Simulation summary

| formula | system | theory | remark | E$_{TS}$ − E(gas-phase reactant) [eV] |
|---|---|---|---|---|
| HCOOH* → HCOO* + H* on Mo(110) precovered with 10.7 O/nm² | A = 1.12 nm² | optB88-vdW//rev-vdW-DF2 | the same calculation in rev-vdW-DF2 missed its lab check on clean surfaces' barriers; the layer has a lower arrangement that the search missed; counts from the reactant's rearranged layer; the top may be too high, as its layer is in a higher form than the reactant's; any barrier to entering the layer is left out | -0.15 |